Calculated properties

## BiNbO₄ (bismuth niobate) [Pnna], +1.5% shear deformation between [100] and [010]
DFT (r2SCAN) results
remark: doubtful
conduction-band effective mass: 1.08 m0